MgZn(SO4)2 in P21/c / r²SCAN / theoretical E_gap: 5.55 eV
Ba2CuZnFe2F14 in C2/c, No. 15 / r2SCAN+U / V/N: 13.2 Å^3/atom